Calculated properties

Compound & Case & Method & Remark & Hf-177 isotropic HFCC [MHz] & ¹⁷⁷Hf dipolar HFC A$_{dip}$ (A∥ = A$_{iso}$ + 2A_dip) [MHz] \\
\hline
monoclinic hafnium dioxide & W$_{\mathrm{Hf}}$–S$_{\mathrm{O}}$ center, charge 0, spin 1, on the O site with 3 Hf at a mean 2.08 Å, about C1 symmetry, nucleus: Hf with 7 O at 2.04 to 2.25 Å, 3.34 Å from the atom with the most spin & r2SCAN on HSE06 geometries & hardly checked against measurements for such a metal; the isotropic part lacks core polarization & 8.80 & -0.25 \\